First-principles data

rock-salt YTe (Fm-3m) by r2SCAN+SOC -> density of states within about 0.4 eV of the Fermi level 0.541 states/eV per atom
rhombohedral C5Nb2Ti2W (R3m, No. 160), Nb-site Hf (site 2 of 2), 1 in 8 by PBEsol (remark: doubtful: the cells may differ in a second way, such as a distortion that only some of them made, so their differences needn't come from the stated change) -> density of states within about 0.4 eV of the Fermi level 0.299 states/eV per atom
AlSe, two-dimensional (2D) nanosheet by revTPSS -> computed band gap 2.20 eV
(10-10)-oriented trigonal MgPb2S2Se surface (P-3m1, No. 164), 14.0 Å film by PBEsol -> surface energy 0.49 J/m2
O6SrTa2, slab cut parallel to the (010) plane, about 8 Å thick (on the ordered crystal's own axes), with Sb for the outermost Ta by HSE06 -> ionization energy 7.69 eV
orthorhombic Mo6Ti (Fmmm, No. 69) by HSE06 -> density of states within about 0.2 eV of the Fermi level 0.561 states/eV per atom
tetragonal Al2AuLaPt (P4/nmm, No. 129) by PET-OMAD-S (machine-learned potential) -> energy of formation -0.93 eV/atom
AuGaSe2 (P42/m), neutral Au-on-Se antisite, 32-atom cell by r2SCAN+D3(BJ) -> computed widest gap near the Fermi level 1.403 eV, computed gap between filled and empty levels 0.112 eV